Computed values

a-SiO$_2$ with a free-OH surface coverage of 1.4 groups/nm², etch step (*O)2SiF2 + H2O(g) → (*O)SiF2(OH) + *OH (H2O breaking the Si-O back bond; once the site has reacted with 1 HF), central Si with r(Si–F) = 1.58, 1.58 Å and r(Si–O) = 1.59, 1.60 Å before reaction, scissile bond 1.60 Å, A$_{cell}$ = 1.45 nm²
functional: HSE06-D3(BJ)//r2SCAN+rVV10 with a ωB97M-V cluster correction
remark: not checked against measurements; one patch of a glass that a learned potential made; one site of one small amorphous model; the surface is metastable, as it has a lower form
adsorption energy of the pre-reaction complex (negative if exothermic): -0.40 eV
ΔE$_{rxn}$ from isolated reactants to product: -0.08 eV

β-Si$_3$N$_4$(0001) with 6.0 × 10^14 cm⁻² NH$_2$ and 6.0 × 10^14 cm⁻² NH, etch step (*N)2(*NH)SiF + H2O(g) → (*N)(*NH)SiF(OH) + *NH (H2O breaking the Si-N back bond (to *N)), simulation cell with a 1.50 nm² cross-section parallel to the surface
functional: HSE06-D3(BJ)//r2SCAN+rVV10
remark: not checked against measurements
adsorption energy of the unreacted molecule (negative = exothermic): -0.41 eV
reaction energy referenced to the separated reactants: 0.45 eV
energy change of reaction from isolated reactants to product, best site found: -0.04 eV

hydrogen-terminated silicon (111) with one Si-H bond per top-layer atom, etch step (*Si)SiH2F + H2O(g) → *SiH + SiH2F(OH)(g) (H2O breaking the last Si-Si back bond), computational cell spanning 1.15 nm² in the surface plane
functional: HSE06-D3(BJ)//r2SCAN+rVV10
remark: not checked against measurements
adsorption energy of the pre-reaction complex (negative if exothermic): -0.19 eV
reaction energy from separated reactants to separated products: -0.64 eV
ΔE (separated reactants → adsorbed products): -0.89 eV
desorption energy of the gas-phase product: 0.26 eV

hydrogen-terminated 4H-SiC (0001) with bilayer-height steps, reaction CH3(g) + H* → CH4(g) (abstraction by a radical) at a surface C atom at a step's edge, cell cross-section 2.62 nm² parallel to the surface
functional: ωB97M-V//r2SCAN+rVV10
remark: not checked against measurements
precursor-state adsorption energy before reaction (negative = bound): -0.18 eV
reaction energy from separated reactants to separated products: -0.20 eV
ΔE$_{rxn}$ from the separated reactants to the adsorbed products, prior to desorption: -0.37 eV
desorption energy of the gaseous product: 0.17 eV

amorphous form of HfF$_4$, ligand transfer F* + SiHCl(CH3)2 → Cl* + SiHF(CH3)2, which hands Cl to a top Hf atom (originally bonded to 6 F), simulation cell with a 1.39 nm² cross-section parallel to the surface
functional: r2SCAN+rVV10
remark: not checked against measurements; one site of one small amorphous model
adsorption energy of the unreacted molecule (negative = exothermic): -0.88 eV
reaction energy from the separated reactants to the separated products: -0.21 eV
ΔE$_{rxn}$ (separated reactants → adsorbed products, before desorption): -1.07 eV
product desorption energy: 0.86 eV

2×1-reconstructed clean Si(001), reaction SiH2Cl2(g) → SiHCl2* + H* (dissociative adsorption; SiHCl2 goes to the Si atom and H to the Ga atom) at the two atoms of one dimer (bare Si and bare Ga), cell cross-section 2.36 nm² parallel to the surface
functional: RPBE//r2SCAN+rVV10
remark: not checked against measurements
precursor-state adsorption energy before reaction (negative = bound): 0.13 eV
energy of reaction, from isolated reactants to product: -0.65 eV

wurtzite-type ZnO(10$\bar{1}$0), clean surface, ligand transfer O* + MoF6 → O-MoF5* + F*, which hands F to a top Zn atom (originally bonded to 3 O), simulation cell with a 1.34 nm² cross-section parallel to the surface
functional: HSE06-D3(BJ)//r2SCAN+rVV10
remark: not checked against measurements
adsorption energy of the unreacted molecule (negative = exothermic): -2.22 eV
reaction energy referenced to the separated reactants: -1.98 eV

pristine β-Ga$_2$O$_3$(010), ligand transfer O* + SO2Cl2 → O-SO2Cl* + Cl*, which hands Cl to a top Ga atom (originally bonded to 3 O), simulation cell with a 1.37 nm² cross-section parallel to the surface
functional: HSE06-D3(BJ)//r2SCAN+rVV10
remark: not checked against measurements; the surface is metastable, as it has a lower form
adsorption energy of the unreacted molecule (negative = exothermic): -1.05 eV
reaction energy referenced to the separated reactants: -4.01 eV

H-covered, 2×2-reconstructed InP(001) surface, reaction Ga(CH3)3(g) + H* → Ga(CH3)2* + CH4(g) (exchange with a surface group; the molecule's C atom bonds to the surface group's H atom, and the rest of the molecule stays on the surface) at a surface P atom, one hydrogen bonded to each dimer, in-plane cell area 1.39 nm²
functional: HSE06-D3(BJ)//r2SCAN+rVV10
remark: not checked against measurements
precursor-state adsorption energy before reaction (negative = bound): -1.10 eV
reaction energy from separated reactants to separated products: -1.19 eV
ΔE$_{rxn}$ from the separated reactants to the adsorbed products, prior to desorption: -1.39 eV
desorption energy of the gaseous product: 0.21 eV

H-covered 2×2 AlN(0001) with adsorbed N adatoms, reaction SiH4(g) + H* → SiH3* + H2(g) (exchange with a surface group; the molecule's H atom bonds to the surface group's H atom, and the rest of the molecule stays on the surface) at a surface N adatom, cell cross-section 1.00 nm² parallel to the surface
functional: r2SCAN+rVV10
remark: not checked against measurements
precursor-state adsorption energy before reaction (negative = bound): -0.25 eV

otherwise H-terminated Si(001)-(2×1), reaction B2H6(g) → BH3* + BH3(g) (dissociative adsorption; one BH3 stays on the Si atom) at the two atoms of one dimer (bare Si and bare As), cell cross-section 2.36 nm² parallel to the surface
functional: rev-vdW-DF2//r2SCAN+rVV10
remark: not checked against measurements
precursor-state adsorption energy before reaction (negative = bound): -0.22 eV
reaction energy from separated reactants to separated products: 1.06 eV

hydroxylated α-Al$_2$O$_3$(0001) with 15.3 bridging OH/nm², reaction O-H* + SiMe3(OEt) → O-SiMe3* + EtOH (first ligand exchange), cell cross-section 1.37 nm² parallel to the surface
functional: rev-vdW-DF2//r2SCAN+rVV10
remark: not checked against measurements
precursor-state adsorption energy before reaction (negative = bound): -0.74 eV
reaction energy from separated reactants to separated products: 1.51 eV
overall reaction energy at the best site found, separated reactants to separated products: 0.03 eV
ΔE$_{rxn}$ from the separated reactants to the adsorbed products, prior to desorption: 0.80 eV
desorption energy of the gaseous product: 0.71 eV